Computed values

compound  symmetry  case  functional  remark  result  experiment
TaN  P-62m  -  GGA-PBEsol  -  density of states within about 0.2 eV of the Fermi level 0.097 states/eV per atom  -
RuPt₄  Immm, #71  -  GGA-PBEsol  -  density of states within about 0.2 eV of the Fermi level 1.295 states/eV per atom  -
TiTaS₂Te₂  C2/m, #12  nanosheet, 2-layer  r²SCAN+rVV10  -  density of states within about 0.2 eV of the Fermi level 0.539 states/eV per atom  -
ScNbC₂  R3̄m, #166  -  GGA-PBE  -  density of states within about 0.2 eV of the Fermi level 0.158 states/eV per atom; mean Fermi velocity 5.413 10⁵ m/s  -
rocksalt titanium(III) nitride  Fm3̄m, #225  -  LDA  -  density of states within about 0.2 eV of the Fermi level 0.396 states/eV per atom; mean Fermi velocity 7.381 10⁵ m/s  -
HfZrNiP  P2₁/m, #11  -  GGA-PBEsol  -  density of states within about 0.2 eV of the Fermi level 0.729 states/eV per atom  -
HfTi₂N₃  P3̄m1, #164  -  GGA-PBEsol  -  density of states within about 0.2 eV of the Fermi level 0.350 states/eV per atom; shear modulus (Hill average) 186.6 GPa; Young's modulus (Hill average) 459.3 GPa; elastic constant C11 515.8 GPa; elastic constant C12 140.9 GPa; elastic constant C13 189.4 GPa  -
B2 CoFe  Pm-3m  -  GGA-PBEsol  -  density of states within about 0.2 eV of the Fermi level 0.826 states/eV per atom; mean Fermi velocity 3.837 10⁵ m/s; spin polarisation near the Fermi level -64.83 %; largest spin moment on one atom 2.681 μB  ordered moment = 3.05 μB (ordered CsCl type, for Fe, approximate)
NbNiSi  P42/mmc  -  LDA  -  density of states within about 0.2 eV of the Fermi level 1.043 states/eV per atom  -
Au  -  (111) film, about 9 Å thick  GGA-PBE  doubtful  density of states within about 0.2 eV of the Fermi level 0.396 states/eV per atom  -
NiCdSn2  P-3m1  -  GGA-PBEsol  -  density of states within about 0.2 eV of the Fermi level 0.407 states/eV per atom; mean Fermi velocity 8.286 10⁵ m/s; shear modulus (Hill average) 36.70 GPa; Young's modulus (Hill average) 95.60 GPa; elastic constant C11 132.2 GPa; elastic constant C12 59.32 GPa  -
Ti₆GaAl₅(001) surface  C2/m, #12  slab thickness = 11.8 Å  r²SCAN+SOC  -  density of states within about 0.2 eV of the Fermi level 0.795 states/eV per atom  -
PtSeTe(010) surface  Cm, #8  slab thickness = 5.9 Å  r²SCAN  -  density of states within about 0.2 eV of the Fermi level 0.405 states/eV per atom  -
Al2Cu  P-3m1  (10-10) surface, 7.5 Å film  GGA-PBE  -  density of states within about 0.2 eV of the Fermi level 0.341 states/eV per atom  -
WMo  Cmmm, #65  -  GGA-PBE  -  density of states within about 0.2 eV of the Fermi level 0.523 states/eV per atom; mean Fermi velocity 8.018 10⁵ m/s  -
full-Heusler FeCo₂Si(110) surface  -  slab thickness = 7.8 Å  GGA-PBE  -  density of states within about 0.2 eV of the Fermi level 0.602 states/eV per atom; spin polarisation near the Fermi level -19.20 %; largest spin moment on one atom 2.907 μB  -